Computed values

crystal; symmetry; system; method; remark; result
beta-Si3N4; P63/m; interstitial Rh, charge 0, spin 1/2, about C1 symmetry, nucleus: Si with 4 N at 1.73 to 1.75 Å, 2.72 Å from the atom with the most spin; r2SCAN on HSE06 geometries; -; N↑ − N↓ in the atom's Voronoi cell -0.003 electrons
Zn_Zr defect 1.1 Å beneath the Si-terminated (021) surface of ZrSi₂; -; axes c < a < b, Zn relaxes off the site; BEEF-vdW on rescaled rev-vdW-DF2 geometries; the same calculation in rev-vdW-DF2 missed its lab check on pure metals; "substitutional formation energy E_form (Zn supplied by solid zinc, Zr removed to solid zirconium) 2.77 eV; ΔE_seg (this site minus the equivalent site at 4.6 Å depth) -1.30 eV"